First-principles data

Formula, Space group, Functional, Imaginary part of the interband dielectric function at 0.5 eV, Imaginary part of the interband dielectric function at 0.75 eV, Imaginary part of the interband dielectric function at 1 eV, Imaginary part of the interband dielectric function at 1.25 eV, Imaginary part of the interband dielectric function at 1.5 eV, Imaginary part of the interband dielectric function at 2 eV
tetragonal Rh5MgSc2B2, P4/mbm, r²SCAN, 51, 27, 24, 22, 22, 20